Calculated properties

| Compound | Space group | System | Theory | Remark | ω_max(Γ) [cm^-1] |
|---|---|---|---|---|---|
| Pt2Mo-type VNi2 | Immm | +1.6% biaxial strain in the (010) plane, other dimensions held | MACE-MPA-0 (machine-learned potential) | without LO-TO splitting | 212 |
| orthorhombic W2Co3Al | Cmmm | - | DFT-r2SCAN | without LO-TO splitting | 441 |